Simulation summary

Lu6Hf3N10 (C2/m) by DFT-r2SCAN -> density 11.40 g/cm^3, energy relative to the most stable decomposition products 42 meV per atom, cohesive energy of the solid 6.85 eV/atom